According to r2SCAN, tetragonal NbPd₉Sb₂ (P4/mmm) has a mean ε2 over 800–2500 nm (interband only, no Drude term) of 43.
According to r2SCAN, tetragonal AuGa₄La₂Pd₃ (P4̄m2) has a shear modulus of 18.1 GPa, a Young's modulus (Y) of 51.4 GPa, a ν of 0.42, a mass density of 8.94 g/cc, a bulk modulus −V(∂P/∂V) of 106 GPa and a universal anisotropy index A^U of 6.8.
According to r2SCAN, tetragonal Au₃Ge₄La₂Sc (P4̄m2) has a CIELAB lightness of 77, a colour parameter a* of 0.00, a CIELAB yellow-blue coordinate b* of -2 and a CIELAB chroma of 2.
According to r2SCAN+rVV10, orthorhombic NbRhS₄ (Pmn2₁) has a bulk modulus B of 47 GPa.
According to r2SCAN, monoclinic Pd₄Se₂Te₃ (C2/m) has an electric field gradient V_zz at Se of 3.90 ×10²¹ V/m² and a Se-site field-gradient asymmetry parameter of 0.52.
At the r2SCAN level, hexagonal AuScSi (P6₃mc) shows a resistivity × MFP, worst axis of 156 ×10⁻¹⁶ Ω m².
At the r2SCAN+U shifted to the HSE06 gap level, 6H-CsF₃Ni (P6₃/mmc) shows a direct optical absorption onset E_onset at 1 μm⁻¹ of 6.20 eV, a theoretical offset of the absorption onset above the band gap of 0.30 eV, a direct optical absorption onset E_onset at 10 μm⁻¹ of 6.29 eV, a linear absorption coefficient (direct transitions, 589 nm) of 0.00 per μm and a maximum theoretical PV efficiency for a 0.5-micrometer-thick absorber (direct absorption only) of 0.0 %.
At the r2SCAN+rVV10 level, HgSe (P42/mnm) shows an average net Bader charge per Hg atom of 0.44 e and an average net Bader charge per Se atom of -0.44 e.